Calculated properties

CaMoSbO6 in C2/c by r²SCAN+U => net magnetic moment 0.0 μB/atom
NiCu3Zn2 intermetallic in C2/m by r2SCAN => interband ε2 (3 eV) 8.1, interband ε2 (5 eV) 7.4
Br1 Cs1 Cu1 F2 in Cmcm by r²SCAN+U => energy above hull 58 meV/atom, density 4.79 g/cm³
Sr4SnSe5 in I4 by r²SCAN+rVV10 => electrons per atom (filled shells, Sn 5s) 1.9, band centre from the valence band top (filled shells, Sn 5s) -5.33 eV, electrons per atom (filled shells, Sn 5p) 1.7, electrons per atom (filled shells, Se 4p) 5.2, band centre from the valence band top (filled shells, Se 4p) -1.97 eV
Br1 C2 Ca1 Yb1 in P-1 by r2SCAN => states at Fermi level with spin-orbit coupling 0.56 per eV per atom
V5Pt intermetallic in C2/m by r2SCAN => mean Bader basin volume (V) 11.9 Å³, mean Bader basin volume (Pt) 21.0 Å³
Ca3AgO4 (calcium silver oxide) in Pm-3m by r2SCAN => mean Bader charge (Ag) 0.77 e, mean Bader charge (Ca) 1.54 e, mean Bader charge (O) -1.35 e
Ba3Cu4Zn2 intermetallic in C2/m by r2SCAN => resistivity times mean free path along worst axis 38.6 ×10⁻¹⁶ Ω m²